Simulation summary

At the DFT-r2SCAN level, Zr$_2$NbCu (#123) shows an average QTAIM charge of Zr of 0.93 e, an average QTAIM charge of Nb of -0.67 e and an average QTAIM charge of Cu of -1.19 e.

At the DFT-r2SCAN level, Mn$_3$CoAsP$_3$ (#6) shows an average QTAIM charge of Mn of 0.73 e, an average QTAIM charge of Co of 0.20 e, an average QTAIM charge of As of -0.43 e and an average QTAIM charge of P of -0.65 e.